DFT results

Compound & Functional & ΔE$_{f}$ [eV per atom] & measured \\
\hline
orthorhombic trichromium dicarbide & r2SCAN+rVV10 & -0.04 & formation enthalpy = -87.86 kJ/mol (298 K) \\